First-principles data

(2×1)-reconstructed Si(100) surface with each dimer atom capped by one Cl, I atom (in H2ISi; bonded to Si) of reacted SiH2I2 (split into ClH2ISi (with Cl from the slab, with no bond to the surface) and I (on Si)), 0.85 nm⁻² coverage
functional: HSE06 ΔSCF on r2SCAN+rVV10 geometries
remark: not checked against measurements; other products may be lower
I 3d5/2 BE shift (reference: I attached to Si in SiH2I2 vapor): -0.73 eV

reaction TiCp(NH)Cl2* → TiCpCl2* + NH* on N/Ti-terminated TiN(100)
functional: harmonic transition-state theory on optB88-vdW//rev-vdW-DF2
remark: the same calculation in rev-vdW-DF2 missed its lab check on barriers; a lower path, on which other bonds change too, may exist; a much lower path may exist
log10 of the forward rate constant in s⁻¹ at 200 °C: -9.5
log10 of the forward rate constant in s⁻¹ at 300 °C: -5.8
log10 of the forward rate constant in s⁻¹ at 400 °C: -3.3
log10 of the reverse reaction rate per site in s⁻¹ at unit coverages and 300 °C: -0.4

[Ti(C10H12N2O8)(H2O)](aq), distorted pentagonal bipyramidal, singlet, ligand bound by 2 amine N and 4 carboxyl O; ligand, in any protonation state: ethylenediaminetetraacetate
functional: B3LYP-D4/C-PCM with no outer waters
maximum harmonic vibrational wavenumber: 3826 cm⁻¹

interstitial O in a stack of amorphous HfO2 between Pt(111) electrodes, 2.9 Å inside the electrode from interface 1, 9.9×10¹³ per cm²
functional: PBEsol
remark: one site in one model
net Bader charge of the O atom: -0.75 e

clean Mo(110) surface, reaction OctSH → C8H17S* + H* (by C-H scission; OctSH = 1-octanethiol), 1.54 nm² supercell
functional: rev-vdW-DF2//r2SCAN+rVV10
remark: not checked against measurements
adsorbed-product state energy with respect to the isolated reactants: -2.43 eV

decomposition of chemisorbed or physisorbed Ni(CH2CHCH2)2 to surface-bound Ni(CH2CHCH2)(CH2CHCH) and H on Ni/Si-terminated NiSi(111)
functional: RPBE//rev-vdW-DF2
remark: this method puts whole depositions too far uphill
reaction energy E_rxn, non-interacting separate adsorbates: -0.64 eV

gas-phase dissociative ionization e⁻ + SiH(OEt) → SiH⁺ + OEt + 2 e⁻
functional: PBE0-D3(BJ)//ωB97X-D3(BJ)
remark: not checked against measurements; a structure keeps a stray imaginary mode
thermochemical threshold at 0 K: 12.48 eV

B in place of one Si atom 2.6 Å below the Si-terminated MnP-type RhSi(011) surface, axes b < a < c
functional: BEEF-vdW on rescaled rev-vdW-DF2 geometries
remark: the same calculation in rev-vdW-DF2 missed its lab check on pure metals
ΔE for host + BH3(g) → host with B in place of one Si + 3/2 H2(g) + Si(s): 0.93 eV
segregation energy ΔE_seg referenced to a like site 4.2 Å beneath the surface (negative values favour this site): -0.06 eV

reaction Ta((CH3)3CN)(N(CH3)2)3(g) + 4 SiH3Cl(g) → TaSi2(s) + CH3C(CH2)CH3(g) + 2 CH3NCH2(g) + 2 SiCl2(g) + 2 HCN(g) + 19/2 H2(g)
functional: ωB97M-V with measured sublimation enthalpies and rev-vdW-DF2's formation energy of the solid
remark: this method missed its lab check
reaction enthalpy at 298 K: 7.83 eV

elementary step SiF4* → SiF3* + F* on the Ni-terminated (100) surface of δ-Ni2Si (axes b < a < c)
functional: r2SCAN+rVV10//rev-vdW-DF2
remark: not checked against measurements
reaction energy E_rxn, non-interacting separate adsorbates: -0.15 eV

bare W(110), reaction Hf(OiPr)4 → Hf(OiPr)3* + OiPr* (Hf(OiPr)4 = tetraisopropoxohafnium) at a full inhibitor layer of acetic acid (bound by AcOH → C2H3O2* + ½ H2; 7.4 per nm²), 1.48 nm² cell, gas at 10 Pa
functional: transition-state theory on rev-vdW-DF2//r2SCAN+rVV10
remark: not checked against measurements; from a constrained structure, not a true saddle; the final products' energy is unknown; with estimated vibrations
log₁₀ of the net reaction rate per surface site (s⁻¹) at 150 °C, side reactions ignored: -104.2
log₁₀ of the net reaction rate per surface site (s⁻¹) at 250 °C, side reactions ignored: -85.4
log₁₀ of the net reaction rate per surface site (s⁻¹) at 350 °C, side reactions ignored: -72.6

reaction Rh(cod)(Cp)* + O* → Rh(cyclo[CCHCHCHCH])(cod)* + OH* on Rh(211), cod: 1,5-cyclooctadiene
functional: RPBE//rev-vdW-DF2
activation barrier with respect to the separately adsorbed reactants: 1.13 eV